orthorhombic KNaBi2Hf4O12 (Pmm2) by SevenNet-l3i5 (machine-learned potential) (remark: doubtful: the cell and its end members may not have kept one structure) -> mixing energy relative to KBiHf2O6 and NaBiHf2O6 in the Amm2 structure 0.297 meV per atom